First-principles data

Ga at the Σ7 (321)[$\bar{1}$11] STGB of bcc Mo, solute on the Mo site 0.8 Å away from the interface plane, boundary area of 0.93 nm² per solute atom / DFT-r2SCAN (remark: this method missed its lab check) / E$_{seg}$ vs. substitutional solute in bulk Mo (E$_{seg}$ < 0: segregation favored): -0.33 eV